compound  symmetry  case  functional  remark  net moment [μB/atom]
MnRe<sub>2</sub>O<sub>8</sub>  P-3m1  (0001) in-plane biaxial strain of +1.5%  r2SCAN+rVV10  not the ground state  0.45
GdBiSO<sub>2</sub>  Cm  -  SCAN0  -  1.40
CrPt6Sb  P4/mmm  -  DFT (PBEsol)  -  0.43
LaMnIn<sub>5</sub>  P4/mmm  -  AM05  -  0.38